DFT results

amorphous InGaZnO4 (cooled at 3 K/ps), O atom (bonded to 2 Ga and 1 Zn; 3.16 Å from the defect) at interstitial H (charge +1; as a hydroxyl; nearest metals Ga at 2.3 Å, Ga at 2.6 Å, In at 2.8 Å, In at 3.1 Å and In at 3.1 Å); r2SCAN (remark: such values missed their lab check; a learned potential made the glass); quadrupole coupling C_Q of ¹⁷O: 4.37 MHz; field-gradient asymmetry η: 0.35